Crystal & Symmetry & Case & Functional & Remark & Result \\
\hline
tetragonal Cd$_{3}$BeS$_{4}$ (cadmium beryllium sulfide) & I$\bar{4}$2m, No. 121 & interstitial Be diffusion, ion charge: 2, path: the easiest & HSE06 on a learned potential's paths & - & migration energy 1.35 eV \\
gallium nitride & - & interstitial Fe diffusion, charge state +1, unpaired electrons: 3 & HSE06 & In earlier runs, with structures that HSE06 relaxed itself, its barrier was 0.96 eV, so r2SCAN's may not suit this or the later methods; this method missed its lab check & migration barrier in the (0 0 1) plane 0.80 eV \\
MgO & - & F migration by the vacancy mechanism, rock-salt, on O's site, paired with a vacancy of O, charge +1 & CCSD(T) embedded in RPA+ & At the highest saddle the closed shell isn't the lowest electronic state; this method missed its lab check & activation energy for 3D migration 4.38 eV \\
4H-silicon carbide & - & interstitial F diffusion, charge state +1 & RPA+ on HSE06's orbitals & this method missed its lab check & migration barrier in the (0 0 1) plane 1.84 eV \\